Calculated properties

formula  system  functional  remark  core-level O 1s binding energy (from the vacuum level of the adsorbate-free surface, calibrated to one measured line) [eV]  core-level O 1s binding-energy shift (relative to the substrate's own line) [eV]
OH-terminated amorphous SiO₂ (4.1 OH nm⁻²)  surface O atom (bonded to Si, and to Zr of the adsorbate; accepting an H bond from O; 0.6 Å below the adsorbate-free surface's top heavy atom; one of 2 alike) beside the adsorbed product of the step O-H* + O-Zr(C5H5)(NMe2)2* → (O)2Zr(C5H5)(NMe2)* + HNMe2 (earlier: ZrCp(NMe2)3 binds at O-H and loses NMe2 as HNMe2), adsorbate coverage of 0.69 per nm²  PBEsol ΔSCF on r2SCAN+rVV10 geometries  its lab check passed, but had no case like this; one small patch, and a learned potential made the glass; the surface is metastable, as it has a lower form; the product may have lower forms  537.06  -1.10
hydroxylated alpha-phase Al₂O₃ (0001) with 15.3 × 10¹⁴ bridging OH groups per cm²  O atom (in AlClHO; bonded to H and Al; accepting an H bond from O) of the adsorbed product of the step O-AlCl2* + H2O → O-AlCl(OH)* + HCl (earlier: AlCl3 monomer binds at O-H and loses Cl as HCl), adsorbate coverage of 0.73 per nm²  HSE06 ΔSCF on r2SCAN+rVV10 geometries  its lab check passed, but had no case like this; the product may have lower forms  535.17  1.01